USbTe (P4/nmm, #129), (100) surface, 10.6 Å film by LDA (remark: doubtful: it includes the strain energy of another functional's geometry) → surface energy 1.08 J/m²
NdSBr (P21/c, #14), (010) surface, 7.0 Å film by MACE-MPA-0 (machine-learned potential) → surface energy 0.74 J/m²
rubidium ozonide (P21/c, #14), (010) surface, 11.3 Å film by r2SCAN (remark: doubtful: it includes the strain energy of another functional's geometry) → surface energy 0.14 J/m²
K2CdGeO4 (I-4, #82), (100) surface, 8.8 Å film by HSE06 → surface energy 0.54 J/m²
Ti2ZnN (Cmcm, #63), (001) surface, 8.3 Å film by MS-B86bl (remark: doubtful: it includes the strain energy of another functional's geometry) → surface energy 1.70 J/m²
Y3Cu2Zn4 (C2/m, #12), (110) surface, 7.9 Å film by PBEsol → surface energy 1.32 J/m²
Sr3NBi (P63/mmc), (11-20) surface, 10.9 Å film by HSE06 (remark: doubtful: it includes the strain energy of another functional's geometry) → surface energy 0.70 J/m²
TiCo4Ge6 (I-42m, #121), (100) surface, 9.1 Å film by r2SCAN → surface energy 1.58 J/m²
Ti2Nb2CN3 (P4/mmm, #123), (110) surface, 10.8 Å film by LDA (remark: doubtful: it includes the strain energy of another functional's geometry) → surface energy 1.79 J/m²
WVO4 (Pbcn, #60), (010) surface, 11.0 Å film by PBEsol (remark: not the ground state; doubtful) → surface energy 1.57 J/m²
L10 VIr (P4/mmm), (101) surface, 13.1 Å film by r2SCAN+D3(BJ)-ATM (remark: doubtful: it includes the strain energy of another functional's geometry) → surface energy 2.65 J/m²
CdIn2GeAs4 (I-42m), (100) surface, 6.0 Å film by PBEsol → surface energy 0.77 J/m²
TaW2Mo4 (Cm), (010) surface, 6.3 Å film by HSE06 (remark: doubtful: it includes the strain energy of another functional's geometry) → surface energy 3.90 J/m²
Ca4Mg5Sc (P4/mmm), (110) surface, 10.7 Å film by MACE-MPA-0 (machine-learned potential) → surface energy 0.57 J/m²
NpFe2Si2 (I4/mmm, #139), (100) surface, 3.9 Å film by PBEsol+SOC (remark: doubtful) → surface energy 2.13 J/m²
CaMgYZn (P4mm, #99), (110) surface, 10.1 Å film by LDA (remark: doubtful: it includes the strain energy of another functional's geometry) → surface energy 0.88 J/m²
ZnWO4 (P21/c), (010) surface, 4.7 Å film by PBEsol → surface energy 0.41 J/m²
Mg3NiIn3Ge2 (P-62m, #189), (10-10) surface, 12.5 Å film by r2SCAN → surface energy 0.61 J/m²
LaZn3Si (I4mm, #107), (100) surface, 8.3 Å film by r2SCAN+SOC (remark: doubtful: it includes the strain energy of another functional's geometry) → surface energy 1.27 J/m²
Co2Ag3Cu (P3m1, #156), (11-20) surface, 4.0 Å film by SevenNet-0 (machine-learned potential) → surface energy 1.29 J/m²
YAuCuSi2 (I-4m2, #119), (100) surface, 8.1 Å film by HSE06 (remark: doubtful: it includes the strain energy of another functional's geometry) → surface energy 1.56 J/m²
Pt2Pd3Cu (P4/mmm), (110) surface, 7.8 Å film by r2SCAN+SOC (remark: doubtful: it includes the strain energy of another functional's geometry) → surface energy 1.84 J/m²
CaBi (P4/mmm), (110) surface, 10.5 Å film by LDA (remark: doubtful: it includes the strain energy of another functional's geometry) → surface energy 0.55 J/m²
manganese disilicide (I4/mmm, #139), (001) surface, 3.7 Å film by SevenNet-0 (machine-learned potential) → surface energy 1.35 J/m²
SrPtAs (P-6m2, #187), (11-20) surface, 6.4 Å film by r2SCAN → surface energy 1.03 J/m²
Fe2Pd3Au (P4/mmm, #123), (110) surface, 3.9 Å film by PBEsol → surface energy 1.91 J/m²
PtNi4Cu4 (I4/mmm), (100) surface, 7.6 Å film by PET-OMat-S (machine-learned potential) → surface energy 2.04 J/m²
W2Co (I4/mcm), (101) surface, 11.1 Å film by r2SCAN → surface energy 3.62 J/m²
Rb2LiAlF6 (P-3m1, #164), (11-20) surface, 8.8 Å film by r2SCAN → surface energy 0.36 J/m²
Mo3RuCo2Si3 (P3m1, #156), (11-20) surface, 7.9 Å film by PBEsol → surface energy 2.38 J/m²
NbSiSb (P4/nmm), (101) surface, 9.9 Å film by r2SCAN+SOC (remark: doubtful: it includes the strain energy of another functional's geometry) → surface energy 1.66 J/m²
Ti5WZn2 (I4/mmm, #139), (100) surface, 9.0 Å film by BEEF-vdW (remark: doubtful: it includes the strain energy of another functional's geometry) → surface energy 1.97 J/m²